DFT results

WC gives the point defect V<sub>Zn</sub><sup>0</sup> in B1 ZnO (Zn-rich case, periodic cell with 32 atoms) (remark: doubtful: it includes the strain energy of another functional's geometry) a defect formation energy of 4.6 eV.

optB88-vdW predicts that the point defect Li<sub>i</sub><sup>0</sup> in alpha-OsP<sub>4</sub> (P-rich case, periodic cell with 30 atoms) (remark: doubtful: it includes the strain energy of another functional's geometry) has a defect formation energy of 1.4 eV.